Computed values

Compound & Symmetry & experiment & Method & Result \\
\hline
InSe (indium(II) selenide) & No. 12 & InSe (phase not stated): density = 5.55 g/cm³ & r2SCAN & density 5.64 g/cm³; energy above competing phases 31 meV/atom; cohesive energy 3.11 eV/atom \\
niobium selenide Nb$_{3}$Se$_{4}$ & No. 176 & - & r2SCAN & density 6.41 g/cm³; energy above competing phases -48 meV/atom; cohesive energy 5.23 eV/atom; states at Fermi level 0.46 per eV per atom \\
sodium zinc silicide Na$_{2}$ZnSi$_{5}$ & No. 122 & - & PBE & density 2.71 g/cm³; energy above competing phases 10 meV/atom; cohesive energy 3.27 eV/atom \\
Pd$_{2}$CuSn intermetallic & No. 139 & Pd2CuSn (cabriite, Pmmm): density = 10.7 g/cm³ (calculated from measured cell, X-ray) & r2SCAN & density 10.67 g/cm³; energy above competing phases 11 meV/atom; cohesive energy 4.22 eV/atom; states at Fermi level 0.36 per eV per atom \\
ThZr2B6 & P6/mmm & - & r2SCAN & density 7.82 g/cm³; energy above competing phases 24 meV/atom; cohesive energy 6.90 eV/atom; states at Fermi level 0.10 per eV per atom \\
Mg$_{2}$PdGa$_{3}$ intermetallic & No. 63 & - & r2SCAN & density 5.96 g/cm³; energy above competing phases 21 meV/atom; cohesive energy 3.04 eV/atom; states at Fermi level 0.30 per eV per atom \\
Li3ZnGa2 & I41/amd & - & r2SCAN & density 4.36 g/cm³; energy above competing phases -4 meV/atom; cohesive energy 2.34 eV/atom; states at Fermi level 0.18 per eV per atom \\
yttrium uranium oxide Y$_{2}$UO$_{6}$ & No. 71 & - & r2SCAN+D4 & density 7.61 g/cm³; energy above competing phases -44 meV/atom \\